Simulation summary

Q: What does DFT-PBEsol give for LaTiAl4 (space group P6/mmm, no. 191) (ε = +4.5% along [11-20], all other strain components zero) (remark: without LO-TO splitting)?
A: The highest Γ-point phonon frequency is 351 cm-1.